Computed values

Zr2CTl (P63/mmc) by PW91 → average volume per atom 18.8 A^3/atom
PdAg2 (Immm, orthorhombic), at 6 GPa by PBE → density of states at the Fermi energy 0.290 states/eV per atom, avg. Fermi velocity v_F 10.21 10⁵ m/s